DFT results

Q: What does RPBE give for a substitutional Sn impurity at the Ti site in cubic CTi (remark: not checked against measurements)?
A: The isotropic elastic dipole (positive for lattice expansion) is 10.4 eV.

Q: What does transition-state theory on rev-vdW-DF2//r2SCAN+rVV10 give for MoOCl4 adsorbed on a full inhibitor layer of butanal (bound by butanal → C4H7O* + ½ H2; 5.9 per nm²), less one molecule per cell, on pristine Mo(110) (surface cell area 1.54 nm²) (remark: not checked against measurements; it binds more strongly between the inhibitors; the adsorbed precursor is ionized, so this holds only at about one per cell; with estimated vibrations)?
A: The Arrhenius desorption activation energy of the intact molecule at 400 °C is 1.42 eV, the log10 k_des (k_des in s⁻¹) for desorption of the intact molecule at 250 °C is 2.8, the log10 k_des (k_des in s⁻¹) for desorption of the intact molecule at 400 °C is 5.9 and the log10 k_des (k_des in s⁻¹) for desorption of the intact molecule at 550 °C is 7.8.